Calculated properties

formula & system & method & remark & Bader charge of the reacting Hf atom at the transition state [e] & Bader charge of the reacting O atom at the transition state [e] & Bader charge of the reacting H atom at the transition state [e] \\
\hline
a-HfO₂ (6.7 OH/nm²) & reaction C6H4N3* + H2O → benzotriazole + OH* at a full inhibitor layer of benzotriazole (bound by benzotriazole + OH* → C6H4N3* + H2O; 4.2 per nm²), 1.19 nm² of surface per supercell & r2SCAN+rVV10 & one patch of a glass that a learned potential made & 2.69 & -1.28 & 0.60 \\